DFT-PBEsol run on ZrBi in P4/nmm (remark: without LO-TO splitting) finished: ω_max(Γ) = 186 cm-1
DFT-r2SCAN run on Hf5Fe4Ga in P4/mmm (remark: doubtful; without LO-TO splitting) finished: ω_max(Γ) = 235 cm-1
SevenNet-0 (machine-learned potential) run on Ca4PdAg in P4/mcc (remark: without LO-TO splitting) finished: ω_max(Γ) = 174 cm-1
DFT-PBEsol run on CaY4Pt5 in P4/mmm (remark: without LO-TO splitting) finished: ω_max(Γ) = 222 cm-1